compound & space group & case & method & remark & heat of formation [eV/atom] \\
\hline
Zn4TeO7 & F-43m & - & DFT-PBEsol & doubtful: it includes the strain energy of another functional's geometry & -1.26 \\
In$_{2}$TeSe & R3m & - & PET-OMat-S+D3(BJ) (machine-learned potential) & - & -0.37 \\
In$_{2}$HfWO$_{7}$ & Cm & - & LAK & doubtful: it includes the strain energy of another functional's geometry & -2.36 \\
Ag$_{3}$In$_{4}$ & I4/mmm & - & PBEsol+SOC & doubtful: it includes the strain energy of another functional's geometry & 0.01 \\
Sn4S3Se5 & Cm & Cm order with 46% unlike pairs & PBE+D3(BJ) & - & -0.43 \\
MgCd$_{2}$CuO$_{4}$ & R3m & - & DFT-PBEsol & - & -1.22 \\
Sc$_{2}$F$_{3}$Br$_{3}$ & R3 & - & vdW-DF-cx & - & -3.16 \\
MgZnO2 & R3m & - & DFT (LDA) & - & -2.30 \\
PtPdSi$_{2}$ & Pmn2$_{1}$ & - & TPSS & doubtful: it includes the strain energy of another functional's geometry & -0.59 \\
HfTi$_{2}$VSi$_{4}$ & Pmmm & - & DFT (r2SCAN) & doubtful: it includes the strain energy of another functional's geometry & -0.42 \\
NbVSi$_{2}$ & Cmmm & - & rVV10 & doubtful: it includes the strain energy of another functional's geometry & -0.19 \\
MgCuZn$_{2}$O$_{4}$ & Cm & - & DFT-PBE & - & -1.45 \\